Computed values

r2SCAN predicts that Au3Ta6N2 (C2/m) has a volume of 15 Å³ per atom.

r2SCAN predicts that Zr3HfCN3 (Pm-3m) has a bulk modulus of 261 GPa.

r2SCAN gives Mn5Sc3Ti4O16 (P2/m) a bulk modulus of 160 GPa.

r2SCAN+rVV10 predicts that the (103) facet of PdBa2H4 (I4/mmm) has a surface energy of 0.6 J/m².

HSE06 gives Be2SeS (P63mc) a theoretical band gap of 3.9 eV.

r2SCAN predicts that Be2Zr (P6/mmm) has an energy of formation of -0.2 eV per atom.

r2SCAN gives Ir7Er3BaSi7 (P4/nmm) an energy of formation of -1.1 eV per atom.

r2SCAN+rVV10 predicts that Al3BaLiN4 (I41/a) has a density of 4.33 g/cm³, an energy above competing phases of 28 meV/atom and a cohesive energy of 5.15 eV/atom.